Q: What does r2SCAN+D3(BJ)-ATM give for the (100) face of BiPO4 (Cmcm, orthorhombic) (10.5 Å thick film)?
A: The E_surf is 0.6 J m-2.

Task: estimate the r2SCAN+D3(BJ)+SOC result for Cs3IrH6 (Fm-3m, cubic) (remark: doubtful).
Answer: hole effective mass (harmonic mean over directions) 8.663 m_0

Task: estimate the r²SCAN result for an Al dopant on a Pt site (site 1 of 2) in RuRh7Pt4 (P-3m1, trigonal) (Al doping level: 6.25%).
Answer: lattice parameter a 2.715 Å, unit cell dimension c 26.68 Å, ⟨d⟩ from the doped site to its 12 NNs 2.709 Å and ΔV/V (per-atom volumes) -0.326 %

Task: estimate the SevenNet-0 (machine-learned potential) result for an O dopant on a N site (site 2 of 2) in Hf2Ti3N4 (P-3m1, trigonal) (substituted fraction x = 1/16).
Answer: ΔE_sub -1.2 eV

Q: What does BEEF-vdW give for a neutral O vacancy in MoOCl3 (C2) (30-atom cell)?
A: The net spin magnetic moment per cell is 8 μ_B and the max. atomic spin moment m_s is 1.688 μ_B.

Q: What does r²SCAN give for a neutral Ba vacancy defect in Ba2TaAs3 (Cmcm, orthorhombic) (vs. pure elements, 24 atoms/cell)?
A: The formation energy is 2.5 eV.

Q: What does HSE give for the (10-10) surface of TiNbGe (P-62m) (11.9 Å film) (remark: doubtful: it includes the strain energy of another functional's geometry)?
A: The E_surf is 2.5 J m-2.

Q: What does HSEsol give for a neutral Al-on-Ni antisite in Hf2NiAl3 (P63/mmc, hexagonal) (36 atoms/cell)?
A: The density of electronic states g(E) within roughly 0.4 eV on either side of the Fermi level is 0.568 states/eV per atom.

Task: estimate the HSE result for Co substituting for Pd in LaPdCuSn2 (Cmme) (1 in 6).
Answer: density of electronic states g(E) within roughly 0.4 eV on either side of the Fermi level 0.352 states/eV per atom

Task: estimate the HSE result for a neutral O vacancy defect in antifluorite Rb2O (24 atoms/cell).
Answer: calculated largest energy gap near the Fermi level 1.592 eV and calculated HOMO-LUMO gap 0.922 eV

Task: estimate the rev-vdW-DF2 result for BiInS3 (Cm, monoclinic).
Answer: volume per atom 24 Å³ per atom

Q: What does HSEsol give for the (010) face of Lu2Pt (Pnma, orthorhombic) (6.9 Å thick film) (remark: doubtful: it includes the strain energy of another functional's geometry)?
A: The E_surf is 1.4 J m-2.

Q: What does PET-OMAD-S (machine-learned potential) give for MgSc2Zn (P4/mmm)?
A: The elastic stiffness coefficient c44 is 56.59 GPa, the Hill-averaged Poisson ratio is 0.268, the longitudinal wave velocity of the polycrystalline aggregate is 5.153 km/s, the isotropic aggregate V_S is 2.902 km/s and the θ_D^el is 352.2 K.

Task: estimate the PET-OMat-S (machine-learned potential) result for ordered Hf1.5Zr0.5Co (Pmc21, orthorhombic).
Answer: heat of formation -0.3 eV atom⁻¹

Task: estimate the r2SCAN+D3(BJ)-ATM result for the (010) face of SrCuInSe3 (P21/m, monoclinic) (10.1 Å thick film).
Answer: calculated E_g^dir 1.288 eV

Q: What does r²SCAN give for a (100) film of V3Mo (about 9 Å thick ({100} on the underlying cubic axes), with Ta for the outermost V)?
A: The workfunction is 4.3 eV.

Q: What does mBEEF give for a Ga dopant on a Sn site in ordered Sn0.25Ge0.75O2 (P2/m, monoclinic) (substituted fraction x = 1/4)?
A: The calculated largest energy gap near the Fermi level is 2.154 eV and the calculated HOMO-LUMO gap is 0.000 eV.

Q: What does r2SCAN+SOC give for a neutral Pd vacancy defect (next to 4 Ga, 2 Mg and 6 Pd) in MgPd5Ga2 (I4/mmm, tetragonal) (32 atoms/cell)?
A: The density of electronic states g(E) within roughly 0.4 eV on either side of the Fermi level is 0.275 states/eV per atom.

Q: What does r2SCAN+SOC give for the (100) surface of PdAuAgIn (I-4m2) (8.3 Å film) (remark: doubtful: it includes the strain energy of another functional's geometry)?
A: The E_surf is 1.0 J m-2.

Q: What does HSE give for the (010) surface of ScWO4 (Cmmm) (3.5 Å film) (remark: doubtful)?
A: The workfunction is 3.3 eV.

Q: What does HSE give for Ag2HgSiS4 (Pmn21)?
A: The heat of formation is -0.4 eV atom⁻¹.

Q: What does GGA-PBEsol give for Mg2Cu3Ga (P63/mmc)?
A: The heat of formation is -0.2 eV atom⁻¹.

Task: estimate the HSE result for a neutral In vacancy (next to 1 In and 3 Se) in In2SeS (P-3m1) (32-atom cell).
Answer: calculated largest energy gap near the Fermi level 0.404 eV, calculated HOMO-LUMO gap 0.000 eV, net spin magnetic moment per cell 1 μ_B and max. atomic spin moment m_s 0.207 μ_B

Q: What does PET-MAD-S 1.6 (machine-learned potential) give for a neutral In-on-Ga antisite in In2GaAlSb4 (P-4m2, tetragonal) (vs. pure elements, 32 atoms/cell)?
A: The formation energy is 0.0 eV.